First-principles data

formula & symmetry & theory & remark & ΔEf [eV atom⁻¹] \\
\hline
Zr4TiZn & Cmmm & MACE-MPA-0 (machine-learned potential) & - & -0.05 \\
vanadium ruthenium silicide (VRu₂Si) & P4₂/mmc & MS2 & doubtful: it includes the strain energy of another functional's geometry & -0.54 \\
La-Sc-Ag-Ga compound LaScAgGa & F-43m & GGA-PBEsol & - & -0.38 \\
CaFeIrP2 & I-4m2 & PET-OMat-S (machine-learned potential) & - & -0.81 \\
BaEu3H4Cl4 & I4mm & r²SCAN & - & -1.79 \\
lead cadmium tin selenide (Pb₂Cd₂SnSe₅) & R-3m & mBEEF & doubtful: it includes the strain energy of another functional's geometry & -0.46 \\
CdHg₂STe₂ & Cmc2₁ & HSE06 & - & -0.39 \\
Ni-Zn-Al compound Ni₂ZnAl₂ & P-3m1 & r²SCAN & - & -0.45 \\
Fe-Pt-Ni compound Fe₂Pt₆Ni & Fmmm & MACE-MPA-0 (machine-learned potential) & - & -0.19 \\
Zr2Ti2N3 & C2/m & HSE06 & doubtful: it includes the strain energy of another functional's geometry & -1.70 \\
zirconium tantalum carbide (ZrTa₇C₄) & P3m1 & r²SCAN & - & -0.72 \\
Na₂SeS & P6₃mc & LDA & - & -0.93 \\